First-principles data

At the r²SCAN level, a Ga atom (bonded to 4 O; 2.83 Å from the defect) at an O vacancy (charge +2; the missing O was bonded to 3 Ga; nearest metals Ga at 2.3 Å, Ga at 2.6 Å, Ga at 2.8 Å, Ga at 2.8 Å and Zn at 2.9 Å) in non-crystalline In–Ga–Zn oxide with [In]:[Ga]:[Zn] = 1:3:2 (remark: such values missed their lab check; a learned potential made the glass) shows a ⁷¹Ga quadrupole coupling constant (C_Q) of 25.8 MHz and a quadrupolar asymmetry parameter η_Q of 0.56. According to r2SCAN+rVV10//rev-vdW-DF2, the reaction Mo(C6H6)2* → Mo(C6H6)* + C6H6* on Mo(110) precovered with 4.6 NH per nm² (1.75 nm² cell) (remark: the same calculation in rev-vdW-DF2 missed its lab check on clean surfaces' barriers; the saddle is mainly another motion than the bond's breaking) has a forward barrier E_a,fwd, referenced to the adsorbed reactant of 1.21 eV. At the r²SCAN level, Ca on Al's site next to interstitial H in alpha-Al2O3 in R-3c (charge +2, C1 symmetry, local vibrational mode: the highest of 2, mainly a stretch of O-H) (remark: rough, as the stretch pulls hard on its neighbours) shows a H→D isotope shift of the defect's harmonic vibrational frequency of -904.3 1/cm, a harmonic isotopic frequency ratio ω_H/ω_D (D substituted for the H atom of the defect) of 1.375 and a change in harmonic vibrational frequency on ¹⁸O labelling of one ¹⁶O lying 0.99 Å from the H of the defect of -10.2 1/cm. According to B2GP-PLYP-D3(BJ)//ωB97X-D3(BJ), dissociative electron attachment to gas-phase InF(OH) yielding In(OH)⁻ + F (remark: not checked against measurements) has a minimum energy thermochemically required for the reaction at 0 K of 2.72 eV. At the rev-vdW-DF2 level, the band of the skeletal bend at CH bonded to two C and Hf (the lower in wavenumber of 2 such; 2 modes per cell) at the reacting site before the step O-H* + O-Hf(C5H5)(NMe2)2* → (O)2Hf(C5H5)(NMe2)* + HNMe2 (earlier: HfCp(NMe2)3 binds at O-H and loses NMe2 as HNMe2) on a-SiO₂ surface at a coverage of 4.1 OH/nm² (1.5 nm² cell) (remark: not checked against measurements; one small patch, and a learned potential made the glass) shows an IR band intensity per simulation cell (electric field along the surface normal) of 0.4 km/mol. At the r2SCAN+rVV10 level, the reaction Si-O + H2 → Si-H + H-O of one molecule with one Si-O bond in amorphous Si₃₆F₈O₆₈ representing fluorosilicate glass (SiOF) with 7 at.% F (at one 1.62 Å bond picked for a low transition state, with the attacked Si bonded to 1 F and 3 O, and the leaving O to 2 Si at an angle of 135° to the bond) (remark: this method missed its lab check on reaction energies; the glass is a bond-switching model) shows a ΔG of reaction at 25 °C, 1 bar per gas of 1.32 eV, a ΔG of reaction at 400 °C, 1 bar per gas of 1.78 eV and a ΔG of reaction at 900 °C, 1 bar per gas of 2.38 eV. According to CCSD(T)//ωB97X-D3(BJ), gaseous Si(NC4H8) (name: (pyrrolidino)silicon) (remark: not checked against measurements; a ground state's spin is unsure) has an adiabatic electron affinity E_ea of 0.19 eV and a VDE of the anion of 0.42 eV. At the rev-vdW-DF2 level, the band of the symmetric Si-H stretch of SiH3 bonded to Ge (2 modes per cell) at the reacting site after the step Si2H6(g) → SiH3* + SiH3* (at neighbouring atoms of two dimers in one row (bare Ge and bare Ge)) on otherwise H-covered Si(001)-2×1 (2.4 nm² cell) (remark: the product may have lower forms) shows an intensity-weighted centroid of the harmonic frequencies of 2127 1/cm. At the transition-state theory with Eckart tunneling on r2SCAN-D4//ωB97X-D3(BJ) level, the gas-phase addition pathway from MoOF₄ + HI to Mo(OH)F₄I (remark: not checked against measurements; may be far slower at low pressure) shows a log₁₀ of the second-order rate constant (cm³ molecule⁻¹ s⁻¹) in the infinite-pressure limit at 100 °C of -25.4, a log₁₀ of the second-order rate constant (cm³ molecule⁻¹ s⁻¹) in the infinite-pressure limit at 200 °C of -22.9, a log₁₀ of the second-order rate constant (cm³ molecule⁻¹ s⁻¹) in the infinite-pressure limit at 300 °C of -21.2 and a log₁₀ of the second-order rate constant (cm³ molecule⁻¹ s⁻¹) in the infinite-pressure limit at 400 °C of -19.9. According to B2GP-PLYP-D3(BJ)//ωB97X-D3(BJ), the gas-phase dissociative ionization e⁻ + RuCpMe → RuCp⁺ + CH3 + 2 e⁻ (remark: not checked against measurements) has a minimum energy thermochemically required for the reaction at 0 K of 8.56 eV. According to LAK, Al on Zr's site in a stack of monoclinic ZrO2(010) between TiN(001) electrodes with 5.5 more O per nm² (8.4 Å from the electrode's outer plane at interface 1, in the monoclinic ZrO2, at a site bonded to 7 O, 9.2×10¹³ per cm²) (remark: one site in one model) has a q at E_F of the electrode of -1 e, a Bader charge transfer from defect to electrode, in electrons gained by the electrode of -0.37 and a q_B(Al), the net Bader charge of 2.60 e. At the r2SCAN + Boltzmann transport with a constant mean free path level, KNb₄O₅F in P4/mmm (r2SCAN structure) (remark: this method missed its lab check; a component's sign depends on the scattering that is assumed; so anisotropic that a polycrystal's value can lie far from the mean) shows an ordinary R_H (B ∥ a, B → 0, 295 K) of -3.38 ×10⁻¹⁰ m³/C, an ordinary Hall resistivity per unit field ρ_H/B at 295 K for weak B along c (negative for electron-like conduction) of -3.55 ×10⁻¹⁰ m³/C and a direction-averaged ordinary low-field Hall coefficient R_H at 295 K (negative for electrons) of -3.44 ×10⁻¹⁰ m³/C. According to LAK on r2SCAN geometries, a Zn atom (bonded to 4 O; to 5 O without the defect; 2.72 Å from the defect) at an O vacancy (charge +2; the missing O was bonded to 4 Zn; nearest metals Zn at 1.9 Å, Zn at 2.4 Å, Zn at 2.7 Å, Zn at 2.8 Å and Ga at 3.1 Å) in amorphous Ga-Zn oxide (Ga:Zn = 1:5) (remark: such values missed their lab check; a learned potential made the glass; includes a lasting rearrangement of the glass) has an electric quadrupole interaction constant C_Q(⁶⁷Zn) of 20.1 MHz. According to r²SCAN, the point defect Mg_Si in 4H-silicon carbide in P6₃mc (on the quasi-cubic site of Si, net spin 1 μB at charge -1 and 0 μB at charge -2) (remark: such values missed their lab check) has a relaxation energy in charge state -1, from the equilibrium geometry of charge state -2 of 0.20 eV, a dimensionless Huang–Rhys coupling constant S for the defect relaxing in charge state -1 from its charge -2 geometry of 2.7, an effective harmonic phonon energy of the q = -1 potential energy curve in the -1/-2 configuration coordinate diagram of 55 meV, a relaxation energy in charge state -2, from the equilibrium geometry of charge state -1 of 0.29 eV, a dimensionless Huang–Rhys coupling constant S for the defect relaxing in charge state -2 from its charge -1 geometry of 3.7 and an effective harmonic phonon energy of the q = -2 potential energy curve in the -1/-2 configuration coordinate diagram of 69 meV. According to PBE0-D3(BJ)//ωB97X-D3(BJ), dissociative electron attachment to gas-phase WHF₂ yielding WF₂⁻ + H (remark: not checked against measurements; a ground state's spin is unsure) has a minimum energy thermochemically required for the reaction at 0 K of 1.66 eV. According to B2GP-PLYP-D3(BJ)//ωB97X-D3(BJ), the gas-phase ion-pair formation e⁻ + MeOH → OCH3⁺ (rearranged) + H⁻ + e⁻ (parent molecule: methanol) (remark: not checked against measurements) has a minimum energy thermochemically required for the reaction at 0 K of 10.99 eV. According to HSE06 on r2SCAN geometries, an O atom (bonded to 1 In, 1 Ga and 1 Zn; 2.71 Å from the defect) at an O vacancy holding one H (charge +1; as H on metal; the missing O was bonded to 2 In, 1 Ga and 1 Zn; nearest metals Ga at 1.8 Å, Zn at 2.0 Å, In at 2.5 Å, In at 3.1 Å and In at 3.7 Å) in InGaZnO₄ in a low-density amorphous state at 5.24 g/cm³ (remark: such values missed their lab check; a learned potential made the glass) has a ¹⁷O C_Q of 5.44 MHz. According to optB88-vdW//rev-vdW-DF2, Al(CH₃)_ads → Al_ads + CH₃_ads on Al/Ni-terminated NiAl(110) (remark: this method puts whole depositions too far uphill) has a reaction energy at infinite separation of the adsorbed species of 1.33 eV. At the binary-encounter-Bethe (BEB) theory on Hartree-Fock orbitals with an ωB97M-V threshold level, gaseous MoCp(OMe)2 (name: (cyclopentadienyl)dimethoxomolybdenum) (remark: not checked against measurements; its ionization threshold is unsure; Hartree-Fock's electronic state may differ from DFT's) shows a ⟨σ_ion v⟩ for Maxwellian electrons at kT_e = 2 eV of 1.2e-15 m³/s, a ⟨σ_ion v⟩ for Maxwellian electrons at kT_e = 3 eV of 6.7e-15 m³/s, a ⟨σ_ion v⟩ for Maxwellian electrons at kT_e = 5 eV of 3.5e-14 m³/s and a ⟨σ_ion v⟩ for Maxwellian electrons at kT_e = 10 eV of 1.7e-13 m³/s. According to r²SCAN, indium phosphide in F4̄3m (in shear on (111) along [-1-12], other stresses relaxed) has a strain perpendicular to the slip plane at a shear strain of 1.4% of 0.0 %, a strain perpendicular to the slip plane at a shear strain of 3.5% of 0.0 %, a strain perpendicular to the slip plane at a shear strain of 7% of 0.1 %, a strain perpendicular to the slip plane at a shear strain of 10.5% of 0.2 %, a strain perpendicular to the slip plane at a shear strain of 14% of 0.4 % and a strain perpendicular to the slip plane at a shear strain of 17.5% of 0.7 %. At the HSE06-D3(BJ)//r2SCAN+rVV10 with a ωB97M-V cluster correction level, the reaction GeCl2(g) → GeCl2* (addition to dangling bonds; the Ge atom bridges the two sites) at the two atoms of one dimer (bare Ge and bare Ge) on otherwise H-terminated Ge(001)-(2×1) (2.56 nm² cell) (remark: not checked against measurements) shows a ΔE_rxn from the separated reactants to the product of -1.26 eV. According to ωB97X-D3(BJ), gaseous AlH2(NiPr2) (name: (diisopropylamido)dihydridoaluminium) has a zero-point energy of 5.726 eV. According to TASK on r2SCAN+rVV10 geometries, a shorted capacitor of polar (Pca21) Hf0.5Zr0.5O2 (001) between Ti-ended TiN(111) electrodes (8 cation planes thick, ordered alloy, rock-salt TiN strained to fit the film, abrupt single-domain model, polarization counted from cubic fluorite, with 1/2 O removed for each outermost cation at its top interface) (remark: not checked against measurements; such voltages were far off in lab checks, mostly with the wrong sign) has a built-in voltage (Φ_Bn,top − Φ_Bn,bottom)/q at D = 0 of 0.20 V. According to ωB97M-V//r2SCAN+rVV10, the reaction Hf* + 4 F* + 4 HCl(g) → Hf vacancy + HfCl4(g) + 4 HF(g) at a top Hf atom (originally bonded to 6 F) on (100) surface of HfF₄ (1.52 nm² cell) (remark: r2SCAN+rVV10 missed its lab check on which materials etch) has an overall reaction energy, normalised to the number of atoms removed of 4.44 eV. According to GGA-PBEsol, a (505̄1) twin in MoP (WC prototype) (remark: not checked against measurements; a lower structure may exist; may depend on the cell's size) has a separation work of 3.53 J/m2. According to ωB97M-V without VV10//ωB97X-D3(BJ), gaseous MoCpMe2 (name: (cyclopentadienyl)dimethylmolybdenum) (remark: not checked against measurements; a ground state's spin is unsure) has a static electronic polarizability (α_xx + α_yy + α_zz)/3 of 18.2 Å^3. At the transition-state theory on ωB97M-V//r2SCAN+rVV10 level, Mo(CO)6 adsorbed on a full inhibitor layer of 1,2,4-triazole (bound by triazole + NH2* → C2H2N3* + NH3; 3.4 per nm²) on amorphous Si₃N₄ with 4.3×10¹⁴ cm⁻² NH₂ and 4.3×10¹⁴ cm⁻² NH (1.16 nm² cell) (remark: not checked against measurements; one patch of a glass that a learned potential made; the slab has a lower form; with estimated vibrations) shows an activation energy for molecular desorption from the Arrhenius equation at 250 °C of 0.64 eV, a log10(k_des/s⁻¹) for molecular desorption at 150 °C of 8.8, a log10(k_des/s⁻¹) for molecular desorption at 250 °C of 10.3 and a log10(k_des/s⁻¹) for molecular desorption at 350 °C of 11.3. At the r²SCAN level, an O atom (bonded to 1 Ga and 2 Zn; 3.18 Å from the defect) at interstitial H (charge -1; as a hydroxyl; nearest metals Zn at 2.4 Å, Ga at 2.4 Å, Zn at 2.6 Å, Ga at 2.9 Å and Zn at 3.2 Å) in non-crystalline In–Ga–Zn oxide with [In]:[Ga]:[Zn] = 1:3:6 (remark: such values missed their lab check; a learned potential made the glass; it may ionize in a larger cell; metals trap two of the electrons, and in HSE06 such forms are almost never as stable as charge +1) shows a ¹⁷O C_Q of 5.25 MHz and a quadrupolar asymmetry parameter η_Q of 0.32. At the GGA-PBEsol level, perovskite CaTiO3 with 4 La for Ca and 4 Al for Ti in 8 formula units (one quasi-random cell, stress-free, space group P1, pseudocubic axes a ≤ b ≤ c, single domain at 0 K and fixed strain) (remark: the same calculation in r2SCAN+rVV10 missed its lab check; the perovskite cell's tilts and polarity may come from its cation order; the cell is polar, so this may be a frozen ferroelectric's response; r2SCAN+rVV10 overestimates undoped CaTiO3's permittivity) shows an average total (electronic + ionic) dielectric constant of 47.8, an ε_s along a of 50.3, a zero-frequency dielectric constant for E ∥ b of 41.9 and a static dielectric constant along c of 51.1. At the r2SCAN+rVV10 level, hydroxylated bixbyite Y₂O₃(111) (3.1 bridging OH per nm²) with adsorbed H₂O (coverage 0.52 per nm², reacted: split into OH (on Y) and H (on O), 1 O-H bond opened) (remark: not checked against measurements; other products may be lower) shows an E_ads for reactive adsorption from the gas phase (negative if exothermic) of -1.14 eV. At the HSE level, the point defect W_Ga in alpha-gallium oxide shows an emission FWHM at 300 K for hole capture in charge state +2 of 0.74 eV. According to r2SCAN-D4/SMD//B3LYP-D4, the aqueous cleavage of the Si-O bond of Si(OSiH3)2(CH3)-OSiH3 (a cluster model of a low-k organosilicate) by H2O2 (keeping its O-O bond) (3 further explicit waters, etchant at 1 mol/L, associative path) (remark: this method missed its lab check) has a Gibbs free energy of the reactant complex relative to the separated reactants at 25 °C of 29.4 kJ mol⁻¹, a Gibbs free energy of the intermediate (adduct) relative to the separated reactants at 25 °C of 96.6 kJ mol⁻¹ and a Gibbs free energy change from the separated reactants to the product complex at 25 °C of 43.1 kJ mol⁻¹.